RuPbO3 (Pm-3m), 7.5 GPa | GGA-PBE | D(E_F) 0.537 states/eV per atom | spin polarization P close to the Fermi level -8.53 % | largest on-site spin moment 1.033 μB
SnTiSr2O6 (Pmm2) | GGA-PBEsol | CBM effective mass 1.16 m₀
chalcopyrite MgSiP2 (I-42d), +1.5% biaxial strain in the (001) plane | PBE+D3 | harmonic mean of the directional hole effective masses 0.326 m₀
AlGaB2N4 (Cm), +3% uniaxial deformation along [001], cell otherwise fixed | MACE-MPA-0 (machine-learned potential) | E(ε) − E(0) 10.38 meV/atom | σ_uniaxial (tensile > 0) 13.03 GPa